Calculated properties

1. TaVPd6 (space group P4/mmm), Ti substituting for V, 1 in 4: PBEsol+DMFT long-time d-shell moment in the paramagnet (maximum over sites) 2.856 μB, highest instantaneous on-site magnetic moment of the d electrons 3.095 μB